Computed values

Q: What does hybrid DFT (HSE06) give for Sb4Te4Se3S [P1] (-3% uniaxial strain along [010])?
A: The calculated band gap is 0.00 eV.

Q: What does HSE06+D3(BJ) give for C17H10FN3O2 [P-1] (pressurized to 3 GPa) (remark: doubtful: the cell isn't fully relaxed)?
A: The calculated lowest direct bandgap is 3.077 eV.